Crystal; Symmetry; Case; Functional; Remark; Result
Sr5Pd2Sn; Fmmm; neutral Sr vacancy (3-fold site), 32-atom cell, from the pure elements; PET-MAD-S 1.6 (machine-learned potential); -; formation energy 1.71 eV
MgBa2B2S6(100) surface; C2/m; 5.0 Å thick film; HISS+SOC; -; calculated smallest direct gap 3.642 eV
NiFeMo2Ti12; Cmmm; -; EAM (force field); -; "transverse speed of sound in a polycrystal 2.718 km/s; elastic Debye temperature 357.1 K"
MoSnS2Se2; P1; point defect Sb_S (site 1 of 4), 1-in-12 replacement; r²SCAN; -; density of states within about 0.4 eV of the Fermi level 0.304 states/eV per atom
Ti4Fe; I4/m; -; HSE; doubtful: it includes the strain energy of another functional's geometry; formation energy 0.06 eV/atom
ordered Ga2.5Al0.5NAs2; Cm; point defect Bi_As (site 4 of 4), 1-in-12 replacement; r²SCAN; -; "lattice constant a 16.06 Å; lattice constant b 3.775 Å; lattice constant c 7.630 Å; mean distance from the doped site to its 4 nearest neighbours 2.596 Å; change in volume per atom 2.223 %"
ordered PbCd3Se2.5Te1.5; P1; neutral point defect Cd_Te (site 3 of 3), 32-atom supercell, referenced to the pure elements; LDA; doubtful: it includes the strain energy of another functional's geometry; formation energy 2.61 eV
ordered CuInTe0.5Se0.5S; P1; -; r²SCAN; -; formation energy -0.51 eV/atom
RhBaO6I(11-20) surface; P312; 10.5 Å thick film; r²SCAN; -; "mean distance to the nearest neighbour 1.954 Å; distance between the film's outermost nuclei 10.05 Å; shortest distance between two atoms 1.761 Å"
SrBa2B2O6; R-3m; point defect Si_B, 1-in-8 replacement; HSE; -; "calculated widest gap near the Fermi level 2.474 eV; calculated gap between filled and empty levels 2.474 eV; net spin moment of the cell 1 μB; largest spin moment on one atom 0.072 μB"
ZnPd4Sc2Y; R-3m; -; optB88-vdW; -; density of states within about 0.4 eV of the Fermi level 0.629 states/eV per atom
AgAuCl4; -; neutral Cl vacancy (2-fold site) in a sheet, 36-atom cell; GGA-PBEsol; -; calculated gap between filled and empty levels 0.400 eV
CoRhTi4; P4/mmm; neutral point defect Rh_Co, simulation box of 24 atoms; LDA; -; density of states within about 0.4 eV of the Fermi level 0.780 states/eV per atom
ordered Mg0.2Zn0.8Se0.8Te0.2; Cm; neutral point defect Va_Se (site 4 of 4), 30-atom supercell, referenced to the pure elements; HSE; doubtful: it includes the strain energy of another functional's geometry; formation energy 3.89 eV
Zn4PdPt3Ba2; P-4m2; neutral point defect Zn_Pt (4-fold site), 30-atom supercell, referenced to the pure elements; vdW-DF-cx; doubtful: it includes the strain energy of another functional's geometry; formation energy 1.05 eV
Ga5N4As; R3m; neutral point defect O_i, 30-atom supercell, referenced to the pure elements; LDA; doubtful: it includes the strain energy of another functional's geometry; formation energy -1.97 eV